According to GGA-PBEsol, the (010) facet of orthorhombic manganese tetraboride in Pnnm, no. 58 (film 8.0 angstroms in thickness) has a density of states within about 0.2 eV of the Fermi energy of 0.323 states/eV per atom, a spin polarisation of the electronic states near the Fermi level of 0.24 % and a highest spin moment of any atom of 0.224 μ_B. At the DFT-LDA level, the (100) facet of orthorhombic PtAl3 in Pnma, no. 62 (film 3.4 angstroms in thickness) shows a theoretical band gap of 0.00 eV.